Computed values

formula, symmetry, method, remark, mean electron mass [electron masses]
lead aluminum tantalum oxide Pb2AlTaO6, "Fm-3m, cubic", r²SCAN+rVV10, -, 0.28
perovskite YGaO3, "Pnma, orthorhombic", HISS, -, 0.47
MgSbAs, "I212121, orthorhombic", HSE12s, -, 0.19
Zr2S3Se, C2/m, rVV10, -, 0.47
sodium lithium indium phosphide NaLi2InP2, "P-3m1, trigonal", r²SCAN, -, 0.42
Zr3S2Se4, R3, r²SCAN+D3(BJ), -, 0.58
vanadium lead bromide VPb2Br6, "C2/m, monoclinic", LDA+U, doubtful, 0.65
Rb2TiBr4Cl2, I4/mmm, PBEsol, doubtful, 1.63